Calculations on a neutral vacant nickel site in SnNiZr$_{4}$ [P4/mcc, #124] (24-atom host supercell, chemical potentials taken from the elemental phases) with PET-OMat-S (machine-learned potential) yield a defect formation enthalpy ΔH$_{f}$ of 1.9 eV.
With HSE06, we obtain for a neutral Cu vacancy in BaCuAs [P213] (24-atom cell, from the pure elements) (remark: doubtful: it includes the strain energy of another functional's geometry) a defect formation enthalpy ΔH$_{f}$ of 1.2 eV.
Calculations on the neutral sulfur self-interstitial in Cd$_{5}$S$_{3}$Se$_{2}$ [C2, #5] (30-atom host supercell, chemical potentials taken from the elemental phases) with r²SCAN+D3(BJ) yield a defect formation enthalpy ΔH$_{f}$ of 1.4 eV.
Calculations on a neutral vacant yttrium site in Ga$_{2}$ScYN$_{4}$ [P2/m, #10] (32-atom host supercell, chemical potentials taken from the elemental phases) with PBEsol yield a defect formation enthalpy ΔH$_{f}$ of 7.9 eV.
With PET-OMat-S (machine-learned potential), we obtain for neutral antisite hafnium on the zirconium sublattice in MnZr$_{2}$Hf$_{6}$ [P$\bar{6}$2m, #189] (27-atom host supercell, chemical potentials taken from the elemental phases) a defect formation enthalpy ΔH$_{f}$ of 0.0 eV.
Calculations on a neutral Co-on-Al antisite in ScCoPdAl [F-43m] (32-atom cell, from the pure elements) with PBEsol yield a defect formation enthalpy ΔH$_{f}$ of 2.3 eV.
With r2SCAN, we obtain for a neutral vacant gallium site (next to 2 As and 2 Sb) in Ga$_{4}$PAs$_{2}$Sb [P$\bar{4}$m2, #115] (32-atom host supercell, chemical potentials taken from the elemental phases) (remark: doubtful) a defect formation enthalpy ΔH$_{f}$ of 2.4 eV.
Calculations on a neutral Cs vacancy in CsKNa2Te2 [P4mm] (24-atom cell, from the pure elements) with r2SCAN yield a defect formation enthalpy ΔH$_{f}$ of 3.1 eV.